DFT results

When tetragonal Hf₂ZrSnO₈ (P4̄2m, tetragonal) is calculated with G0W0+BSE, the n at 589 nm including e–h interaction is 2.298. We ran HSE06+BSE on Mg6SSe5 (P31m) and found that its n at 589 nm including e–h interaction is 2.335. We ran G0W0+BSE on GeTiO4 (Pmmm) and found that its n at 589 nm including e–h interaction is 2.251. We ran HSE06+BSE on tetragonal CsRbH₂Br₄ (I422, tetragonal) and found that its n at 589 nm including e–h interaction is 1.863. When MgS (F-43m) is calculated with HSE06+BSE, the n at 589 nm including e–h interaction is 2.209. When MgS (Fm-3m) is measured, the refractive index is 2.268 (at 589 nm, 298 K). We ran HSE06+BSE on hexagonal gallium mononitride (P6̄m2, hexagonal) and found that its n at 589 nm including e–h interaction is 2.553. Measurements on GaN (wurtzite, P63mc) find a refractive index of 2.4 (at 555 nm, 300 K). We ran HSE06+BSE on orthorhombic magnesium orthostannate (Cmc2₁, orthorhombic) and found that its n at 589 nm including e–h interaction is 1.959.